HSE06 run on SrEuAg2Cu2Ge4 [C222] finished: cell volume per atom = 20.1 Å³/atom